## Sr2HgGe (#225), (110) face, d_slab = 8.2 Å
DFT-HSE06 results
remark: doubtful
work function: 3.1 eV

## V5Al (#65), (100) face, d_slab = 4.3 Å
DFT-r2SCAN results
work function: 4.8 eV

## PtGaGe (F-43m), (110) surface, 4.2 Å film
DFT-PBEsol results
remark: doubtful
work function: 4.7 eV

## Pt2NiZn (#139), (100) face, d_slab = 7.8 Å
DFT-r2SCAN results
work function: 5.0 eV

## Zr4GaSnC2 (P-6m2), (11-20) surface, 8.3 Å film
HSE12s results
work function: 3.2 eV

## Hf5C4N (#12), (100) face, d_slab = 9.4 Å
BEEF-vdW results
work function: 4.3 eV

## NiAu5 (#12), (100) face, d_slab = 4.4 Å
DFT-PBEsol results
remark: doubtful: the cell's symmetry or starting geometry may have kept it from a lower structure
work function: 5.2 eV

## tin, (110) surface slab, ≈8 Å thick, Sn → Bi substitution at the outermost Sn sites
DFT-HSE06 results
work function: 4.0 eV

## Y3Sc2AlN6 (C2/m), (010) surface, 4.9 Å film
r2SCAN+rVV10 results
work function: 2.8 eV

## Y4ZnGa3 (#44), (010) face, d_slab = 10.7 Å
DFT-HSE06 results
work function: 3.4 eV

## tantalum hemicarbide (#162), (11-20) face, d_slab = 10.7 Å
DFT-HSE06 results
work function: 3.6 eV

## AgIn2Sn2 (#107), (100) face, d_slab = 13.0 Å
DFT-HSE06 results
work function: 4.0 eV

## Ir8Rh (#139), (100) face, d_slab = 4.1 Å
HISS results
work function: 4.2 eV

## CrPd4 (#87), (001) face, d_slab = 7.7 Å
HSEsol results
remark: not the ground state
work function: 4.9 eV

## Nb2Ru (#139), (001) face, d_slab = 9.6 Å
DFT-r2SCAN results
work function: 4.0 eV

## Ti2TaAl9 (C2/m), (100) surface, 6.8 Å film
DFT-PBEsol results
work function: 4.4 eV

## Ti3W2Zn (#123), (110) face, d_slab = 9.0 Å
DFT-PBEsol results
work function: 4.7 eV

## HfPo (Fm-3m), (001) surface, 5.9 Å film
DFT-r2SCAN results
work function: 3.5 eV

## RuCoNi (#12), (100) face, d_slab = 20.9 Å
DFT-HSE06 results
remark: doubtful
work function: 3.8 eV

## Nb4CrN5 (#87), (100) face, d_slab = 3.4 Å
DFT-PBEsol results
work function: 3.1 eV

## Y3Pd2 (#127), (100) face, d_slab = 15.4 Å
DFT-HSE06 results
work function: 3.3 eV

## Ag4Cu (#87), (110) face, d_slab = 13.4 Å
r2SCAN+SOC results
work function: 4.1 eV

## TaVGe (#62), (010) face, d_slab = 5.1 Å
r2SCAN+D3(BJ)-ATM results
work function: 3.9 eV

## Mg5Rh4Pd (#123), (110) face, d_slab = 8.8 Å
r2SCAN+rVV10 results
work function: 4.4 eV

## La4CoBi2 (#139), (100) face, d_slab = 9.9 Å
DFT-r2SCAN results
work function: 2.9 eV

## AgSnMnTe3 (P21/m), (001) surface, 9.3 Å film
HISS results
remark: doubtful
work function: 5.2 eV

## SrRu2SiP (#107), (100) face, d_slab = 6.2 Å
DFT-PBEsol results
work function: 3.9 eV

## AuAsTe (#12), (100) face, d_slab = 17.7 Å
DFT-PBEsol results
work function: 4.6 eV

## VFe2Pt2, (001) surface slab, ~8 Å slab cut parallel to the {110} planes of the tetragonal parent structure
DFT-r2SCAN results
remark: doubtful
work function: 4.7 eV

## Ag2CuIn4 (#12), (110) face, d_slab = 4.1 Å
HSE12s results
work function: 4.0 eV

## Mg2Pd3Zn (P4/mmm), (101) surface, 11.4 Å film
DFT (LDA) results
work function: 3.7 eV

## strontium hexaboride (#221), (110) face, d_slab = 11.8 Å
PBEsol+D3(BJ) results
work function: 4.8 eV
experiment: SrB6 (Pm-3m): work function = 2.67 eV (thermionic emitter)